Calculated properties

DFT (r2SCAN) run on GaN2NiTi4(11-20) surface (space group P-6m2), 4.4 Å thick film finished: average nearest-neighbor distance ⟨dNN⟩ = 2.129 angstrom, extent of the slab's atomic coordinates along the surface normal = 2.879 angstrom, shortest interatomic distance = 1.938 angstrom
DFT (r2SCAN) run on MgHg4SeTe4 (space group Imm2), (010) surface, 9.1 Å film finished: average nearest-neighbor distance ⟨dNN⟩ = 2.714 angstrom, extent of the slab's atomic coordinates along the surface normal = 7.970 angstrom, shortest interatomic distance = 2.530 angstrom
DFT (r2SCAN) run on Ga2Rh2Sr(100) surface (space group I4/mmm), 4.3 Å thick film finished: average nearest-neighbor distance ⟨dNN⟩ = 2.573 angstrom, extent of the slab's atomic coordinates along the surface normal = 2.437 angstrom, shortest interatomic distance = 2.436 angstrom
DFT (r2SCAN) run on As4GaIn4Sb(010) surface (space group Cm), 6.5 Å thick film finished: average nearest-neighbor distance ⟨dNN⟩ = 2.586 angstrom, extent of the slab's atomic coordinates along the surface normal = 5.202 angstrom, shortest interatomic distance = 2.430 angstrom
DFT (r2SCAN) run on HfTiPd4Al2 (space group P-6m2), (11-20) surface, 10.6 Å film finished: average nearest-neighbor distance ⟨dNN⟩ = 2.563 angstrom, extent of the slab's atomic coordinates along the surface normal = 8.519 angstrom, shortest interatomic distance = 2.491 angstrom
DFT (r2SCAN) run on AlSbTi4(110) surface (space group C2/m), 3.4 Å thick film finished: average nearest-neighbor distance ⟨dNN⟩ = 2.627 angstrom, extent of the slab's atomic coordinates along the surface normal = 2.000 angstrom, shortest interatomic distance = 2.529 angstrom
DFT (r2SCAN) run on MnPd2In (space group Fm-3m), (110) surface, 6.7 Å film finished: average nearest-neighbor distance ⟨dNN⟩ = 2.692 angstrom, extent of the slab's atomic coordinates along the surface normal = 4.850 angstrom, shortest interatomic distance = 2.628 angstrom
DFT (r2SCAN) run on PdNi2B (space group Cmcm), (001) surface, 13.3 Å film finished: average nearest-neighbor distance ⟨dNN⟩ = 2.080 angstrom, extent of the slab's atomic coordinates along the surface normal = 12.26 angstrom, shortest interatomic distance = 1.992 angstrom
DFT (r2SCAN) run on Pd2TeSe6 (space group P-31m), (11-20) surface, 13.4 Å film finished: average nearest-neighbor distance ⟨dNN⟩ = 2.512 angstrom, extent of the slab's atomic coordinates along the surface normal = 12.79 angstrom, shortest interatomic distance = 2.422 angstrom
hybrid DFT (HSE06) run on Li2TlCl3 (space group Immm), (010) surface, 10.2 Å film finished: average nearest-neighbor distance ⟨dNN⟩ = 2.523 angstrom, extent of the slab's atomic coordinates along the surface normal = 8.061 angstrom, shortest interatomic distance = 2.363 angstrom
DFT (r2SCAN) run on HfPV2(100) surface (space group Cmcm), 8.3 Å thick film finished: average nearest-neighbor distance ⟨dNN⟩ = 2.438 angstrom, extent of the slab's atomic coordinates along the surface normal = 6.932 angstrom, shortest interatomic distance = 2.373 angstrom
hybrid DFT (HSE06) run on Cl2Cs2I2Sn(100) surface (space group I4/mmm), 13.8 Å thick film finished: average nearest-neighbor distance ⟨dNN⟩ = 3.117 angstrom, extent of the slab's atomic coordinates along the surface normal = 11.29 angstrom, shortest interatomic distance = 2.648 angstrom
DFT (r2SCAN) run on Al2Au6Cu(001) surface (space group Fmmm), 18.6 Å thick film finished: average nearest-neighbor distance ⟨dNN⟩ = 2.653 angstrom, extent of the slab's atomic coordinates along the surface normal = 16.60 angstrom, shortest interatomic distance = 2.633 angstrom
r2SCAN+D3(BJ) run on InSe3Y (space group R3m), two-dimensional (2D) nanosheet, 2 layers thick finished: average nearest-neighbor distance ⟨dNN⟩ = 2.636 angstrom, thickness t measured between outermost atomic centres = 16.58 angstrom, mean interlayer distance = 9.834 angstrom
DFT-PBEsol run on MgSn2 (space group C2/m), (110) surface, 12.3 Å film finished: average nearest-neighbor distance ⟨dNN⟩ = 2.984 angstrom, extent of the slab's atomic coordinates along the surface normal = 11.03 angstrom, shortest interatomic distance = 2.880 angstrom
DFT-PBEsol run on PtV8, (101)-oriented slab, thickness ≈ 11 Å, indexed as {310} in the underlying cubic cell, Ta substituted for the outermost V finished: average nearest-neighbor distance ⟨dNN⟩ = 2.521 angstrom, thickness t measured between outermost atomic centres = 10.44 angstrom, nearest-neighbour distance from a substitution site to the rest of the slab = 2.500 angstrom
DFT-PBEsol run on UAu2 (space group P6/mmm), (10-10) surface, 16.6 Å film (remark: not the ground state) finished: average nearest-neighbor distance ⟨dNN⟩ = 2.822 angstrom, extent of the slab's atomic coordinates along the surface normal = 15.23 angstrom, shortest interatomic distance = 2.757 angstrom
DFT (r2SCAN) run on Cd3HgMgTe5(010) surface (space group Cm), 9.2 Å thick film finished: average nearest-neighbor distance ⟨dNN⟩ = 2.778 angstrom, extent of the slab's atomic coordinates along the surface normal = 7.531 angstrom, shortest interatomic distance = 2.744 angstrom
DFT-PBEsol run on Ca3N6YZr2, (010)-oriented slab, ~10 Å thick ({11-20} of the parent hexagonal lattice), outermost Ca replaced by Mg finished: average nearest-neighbor distance ⟨dNN⟩ = 2.169 angstrom, thickness t measured between outermost atomic centres = 8.245 angstrom, nearest-neighbour distance from a substitution site to the rest of the slab = 2.178 angstrom
DFT (r2SCAN) run on COTi2(110) surface (space group I4_1/amd), 7.5 Å thick film finished: average nearest-neighbor distance ⟨dNN⟩ = 2.022 angstrom, extent of the slab's atomic coordinates along the surface normal = 6.076 angstrom, shortest interatomic distance = 1.973 angstrom
DFT (r2SCAN) run on Ag3Al5(110) surface (space group P4/mmm), 4.0 Å thick film finished: average nearest-neighbor distance ⟨dNN⟩ = 2.783 angstrom, extent of the slab's atomic coordinates along the surface normal = 2.066 angstrom, shortest interatomic distance = 2.760 angstrom
DFT (r2SCAN) run on Cu2La2Mg(101) surface (space group P4/mbm), 3.5 Å thick film finished: average nearest-neighbor distance ⟨dNN⟩ = 2.699 angstrom, extent of the slab's atomic coordinates along the surface normal = 2.666 angstrom, shortest interatomic distance = 2.499 angstrom
DFT (r2SCAN) run on TaNiGe (space group Pnma), (010) surface, 3.7 Å film finished: average nearest-neighbor distance ⟨dNN⟩ = 2.448 angstrom, extent of the slab's atomic coordinates along the surface normal = 2.566 angstrom, shortest interatomic distance = 2.428 angstrom
DFT (r2SCAN) run on CGe3Sn2(100) surface (space group Imm2), 3.9 Å thick film finished: average nearest-neighbor distance ⟨dNN⟩ = 2.136 angstrom, extent of the slab's atomic coordinates along the surface normal = 3.181 angstrom, shortest interatomic distance = 1.889 angstrom